## ZrAu3 [Pmmn, orthorhombic], (100) face, t_film = 7.2 Å
mBEEF results
remark: doubtful: it includes the strain energy of another functional's geometry
γ_surf: 1.28 J m-2

## Hf3S3Se2Te [P3m1, trigonal], neutral missing Hf atom (next to 3 S), 36-site supercell
r2SCAN+rVV10 results
electronic density of states near the Fermi level (within about 0.4 eV): 0.114 states/eV per atom

## Mo2V2Se7Te [Cm, monoclinic], neutral vanadium self-interstitial, 24-site supercell
vdW-DF2 results
remark: doubtful: the cells may differ in a second way, such as a distortion that only some of them made, so their differences needn't come from the stated change
electronic density of states near the Fermi level (within about 0.4 eV): 0.596 states/eV per atom
spin polarization ratio near the Fermi energy: 7.34 %
total magnetization of the cell: 2.319 μB
largest single-site spin moment (m_max): 2.141 μB

## ZnInNO [Pca2_1, orthorhombic], (100) face, t_film = 5.9 Å
HISS results
remark: doubtful: it includes the strain energy of another functional's geometry
γ_surf: 1.05 J m-2

## RbMnI3 [P6_3/mmc, hexagonal]
PBEsol results
calculated width of the largest electronic gap close to EF: 1.480 eV
calculated energy separation between the highest filled and lowest empty states: 1.480 eV

## Pt5Ag [P4/mmm], (110) surface, 5.9 Å film
r²SCAN results
average nearest-neighbor distance: 2.728 angstrom
film thickness (nucleus to nucleus): 4.157 angstrom
minimum nearest-neighbour distance: 2.673 angstrom

## TiGe3O8 [Pmmm, orthorhombic], Al-on-Ge substitution (site 2 of 3), substitution level 1/9
r²SCAN results
calculated width of the largest electronic gap close to EF: 1.801 eV
calculated energy separation between the highest filled and lowest empty states: 0.000 eV

## TiNb3CN3 [R3m, rhombohedral]
PBEsol results
electronic density of states near the Fermi level (within about 0.2 eV): 0.377 states/eV per atom
Hill-averaged shear modulus GH: 176.2 GPa
Young's modulus (Voigt–Reuss–Hill average): 443.9 GPa
elastic stiffness coefficient c11: 531.9 GPa
elastic stiffness coefficient c12: 165.6 GPa
elastic stiffness coefficient c13: 219.7 GPa

## LaY5Al4 [P4/mmm, tetragonal], neutral missing Y atom (site 3 of 3), 40-site supercell
r²SCAN results
electronic density of states near the Fermi level (within about 0.4 eV): 0.686 states/eV per atom

## ScIn2N3 [Immm], (010) surface, 4.6 Å film
LDA results
calculated band-gap energy: 0.64 eV

## beta-molybdenum digermanide [I4/mmm, tetragonal], Mn-on-Mo substitution, substitution level 1/9
r2SCAN+rVV10 results
electronic density of states near the Fermi level (within about 0.4 eV): 0.255 states/eV per atom
spin polarization ratio near the Fermi energy: -7.70 %
total magnetization of the cell: 2.778 μB
largest single-site spin moment (m_max): 3.140 μB

## Ti2MoCu [Fm-3m, cubic], (110) face, t_film = 8.7 Å
HSEsol results
electronic density of states near the Fermi level (within about 0.2 eV): 0.692 states/eV per atom

## ScCoFeGe2 [I-4m2, tetragonal]
PBEsol results
elastic stiffness coefficient c33: 250.2 GPa
elastic stiffness coefficient c44: 65.67 GPa
ν_VRH: 0.307
longitudinal acoustic velocity (polycrystalline average): 5.866 km/s
polycrystalline shear wave velocity: 3.095 km/s
θD from the mean sound velocity: 422.8 K

## Pb3CdSSe3, 2D form
LDA results
remark: doubtful
ionisation energy: 4.94 eV

## cesium hexachloroselenate(IV) (Cs2SeCl6) [Fm-3m, cubic], (110) face, t_film = 10.9 Å
MS0 results
electron affinity χ: 3.72 eV

## SrSc4Ni5 [P4/mmm], (110) surface, 6.8 Å film
r2SCAN+rVV10 results
γ_surf: 1.38 J m-2